Computed values

| Formula | Symmetry | Theory | Result |
|---|---|---|---|
| rhombohedral Cr3AlMn2Se8 | No. 166 | r2SCAN+rVV10 | formation energy per atom -0.9 eV atom⁻¹ |
| tetragonal RhTiMg | No. 129 | r2SCAN+rVV10 | elongation of the equilibrium crystal shape 1; equilibrium morphology flatness 2.05; area fraction of the dominant facet family in the Wulff shape 47 %; average surface energy γ_avg of the Wulff particle 1.421 J m-2; formation energy of a 5-nanometer particle -0.381 eV atom⁻¹; particle sphericity from the Wulff construction 0.84 |
| orthorhombic AgNa4Cl5 | No. 71 | an optimally tuned hybrid with spin-orbit coupling | calculated band gap 6.2 eV |
| cubic W3Nb | No. 225 | r²SCAN | magnetic moment 0.0 μB/atom |